Calculated properties

compound	symmetry	theory	remark	energy of mixing ΔE_mix (reference states: Sb2Te3 and Bi2Te3, both in space group P-3m1) [meV per atom]
BiSbTe3	C2/m	r2SCAN	doubtful: it includes the strain energy of another functional's geometry	1.865